Computed values

Compound  Space group  Case  Theory  Remark  Result
ZrTiO4  C2  under biaxial strain of -1.5% in the (001) plane  rigid-ion Morse (force field)  doubtful  average volume per atom 12.7 Å³ per atom
Sr2Ca2Mg2AsP3  Cm  -  HSE  -  average volume per atom 25.3 Å³ per atom
Na2ZnSnTe4  I-4  -  AM05+U  -  mh* (harmonic average over directions) 0.430 mₑ
rutile VO2  P4_2/mnm  under 10 GPa pressure  LDA  -  density of states N(E) averaged over approximately EF ± 0.2 eV 0.555 states/eV per atom; spin polarization near the Fermi level 49.64 %; largest local spin magnetic moment μ_spin 0.950 Bohr magnetons
GeV2C2Sn  P3m1  -  HSE  -  average volume per atom 16.1 Å³ per atom
Hf3Zr3AuSn  R3  -  LDA  -  density of states N(E) averaged over approximately EF ± 0.4 eV 0.855 states/eV per atom
Pb2ZrTiO6  Cm  -  HISS  without LO-TO splitting  highest Γ-point phonon frequency 748 cm⁻¹
NiSn  P2_1/m  in the CuSn lattice  BEEF-vdW  -  calculated electronic band gap 0.00 eV
Ir2Ag5  C2/m  -  r²SCAN  -  average volume per atom 16.5 Å³ per atom
CdZn5S4Te2  P3m1  -  PET-MAD-S 1.6 (machine-learned potential)  -  average volume per atom 23.2 Å³ per atom
SrMnRhP2  I-4m2  -  HSE  -  average volume per atom 17.4 Å³ per atom
Mg3Cu2Pb  P4/mmm  -  r²SCAN  -  minimum optical phonon frequency ω_min at the Γ point (imaginary modes negative) 44.49 cm⁻¹
Fe6BSi2  P-62m  -  LDA  -  density of states N(E) averaged over approximately EF ± 0.4 eV 0.851 states/eV per atom; spin polarization near the Fermi level -39.14 %; largest local spin magnetic moment μ_spin 2.068 Bohr magnetons
PbGeAs2  I-42d  -  r²SCAN  -  minimum optical phonon frequency ω_min at the Γ point (imaginary modes negative) 38.10 cm⁻¹
TeS2  R-3m  -  rVV10  -  calculated Eg (direct) 0.251 eV
CdIn2GeO6  R3  -  r²SCAN  -  minimum optical phonon frequency ω_min at the Γ point (imaginary modes negative) 101.2 cm⁻¹; average ε∞ 4.413; directionally averaged long-wavelength refractive index 2.101